Computed values

According to PBEsol, oxygen replacing nitrogen (ON) in cubic Hf₃ZrCN₃ (Pm3̄m, no. 221) (1 out of 12) has a substitutional energy of -1.3 eV.